First-principles data

Task: estimate the HSE12s result for MgCu2-type Ni2Sc.
Answer: theoretical Eg 0.00 eV

Task: estimate the PBEsol result for SrCa2Cd (space group P4mm).
Answer: ρλ figure of merit for basal-plane transport 18.68 10⁻¹⁶ Ω m², ρλ product along [001] 17.56 10⁻¹⁶ Ω m², Poisson's ratio (Hill) 0.268, aggregate compressional wave velocity VP 3.400 km/s, polycrystalline transverse sound velocity 1.915 km/s and Debye temperature ΘD from the average sound velocity 191.7 K